When Sn₃Ge₅Te₈ (Cm, no. 8) is calculated with rev-vdW-DF2 (remark: doubtful: the cell and its end members may not have kept one structure), the ΔH_mix relative to SnTe (Pnma) and GeTe (Pnma) is 28.93 meV atom⁻¹.